triclinic SiH2SeS (P1) by r2SCAN+rVV10 → energy above the convex hull 57 meV atom⁻¹, energy of cohesion 3.38 eV atom⁻¹, density ρ 2.58 g/cc
monoclinic SrNi2Sn2 (C2/m) by r²SCAN → strontium 4d density of states at the Fermi energy per eV per strontium atom 0.38, nickel 3d density of states at the Fermi energy per eV per nickel atom 0.56, tin 5s density of states at the Fermi energy per eV per tin atom 0.049, tin 5p density of states at the Fermi energy per eV per tin atom 0.42
rhombohedral Ba8NSe3S3 (R-3m) by r2SCAN+rVV10 → B0 40 GPa
hexagonal Sc6WTe2 (P-62m) by r²SCAN → Te 5p electron count per atom (filled states) 4.6, band center ε_5p − EF of occupied Te states -4.74 eV
rhombohedral Ba6PdAu (R-3) by r²SCAN → ωp 1.79 eV, root mean square (RMS) electron velocity on the Fermi surface 2.96 ×10⁵ m/s, ρ·λ 48.2 ×10⁻¹⁶ Ω m², minimum unscreened plasma frequency 1.56 eV, largest intraband plasma frequency 2.19 eV, resistivity scaling figure of merit ρλ for the best axis 33.3 ×10⁻¹⁶ Ω m²
Mn3GeC (Pm-3m) by r²SCAN → d ln M/d ln V 1.00, bulk modulus B 99.3 GPa
Ag2CdSnSe2S2 (Fmm2) by r2SCAN+rVV10 → Bader volume averaged over Ag sites 22.9 Å^3, Bader volume averaged over Cd sites 21.3 Å^3, Bader volume averaged over Sn sites 20.2 Å^3, Bader volume averaged over Se sites 31.9 Å^3, Bader volume averaged over S sites 27.6 Å^3
monoclinic ZnMoO4 (C2/c) by r2SCAN+rVV10 → calculated minimum vertical gap between the valence and conduction bands 3.20 eV [experiment: ZnMoO4 (wolframite, P2/c): band gap = 3.22 eV]
rutile MoO2 (P42/mnm) by r2SCAN+U → O quadrupolar coupling magnitude 0.624 MHz, highest O NQR frequency 0.180 MHz
hexagonal YNi4Ga6 (P-6m2) by r²SCAN → Im ε_inter at ħω = 0.5 eV 72, Im ε_inter at ħω = 0.75 eV 53, Im ε_inter at ħω = 1 eV 43, Im ε_inter at ħω = 1.25 eV 27, Im ε_inter at ħω = 1.5 eV 27, Im ε_inter at ħω = 2 eV 20
monoclinic Y4Pt2Zn5 (P2/m) by r²SCAN → Y 4d electron count per atom (filled states) 2.4, band center ε_4d − EF of occupied Y states -2.27 eV, Pt 5d electron count per atom (filled states) 9.0, band center ε_5d − EF of occupied Pt states -3.71 eV, Zn 3d electron count per atom (filled states) 10, band center ε_3d − EF of occupied Zn states -7.29 eV
orthorhombic Y2Zn3Ge (Pmm2) by r²SCAN → Im ε_inter at ħω = 0.5 eV 61, Im ε_inter at ħω = 0.75 eV 37, Im ε_inter at ħω = 1 eV 21, Im ε_inter at ħω = 1.25 eV 20, Im ε_inter at ħω = 1.5 eV 17, Im ε_inter at ħω = 2 eV 11